Calculated properties

(-111) surface of monoclinic HfO2, originally clean, then Cl-substituted (O replaced by 2 Cl, 0.8 per nm²), recoil ejection of HfCl from the surface, kick along the outward normal to the group HfCl as a whole with ligands that it shared with its neighbours, which has 5 Hf-O, 1 Hf-Cl and 1 Cl-Hf bonds to the surface and whose Hf lies 1.77 Å below the highest atom, 1.31 nm² cell at 0 K by r2SCAN molecular dynamics (remark: not checked against measurements; may be off, as the trajectory didn't conserve energy well) -> kinetic energy left in the outward centre-of-mass motion of HfCl2O once free of the surface, estimated for a recoil of 19.6 eV 0.50 eV